First-principles data

elementary step *WO → *W + *O on W(110) by rev-vdW-DF2 => W-O distance in the transition state (breaking bond) 2.03 Å, magnitude of the transition state's imaginary frequency (rigid slab) 39 cm-1, net Bader charge on the adsorbate in the transition state -0.85 e, zero-point correction to the forward barrier -0.02 eV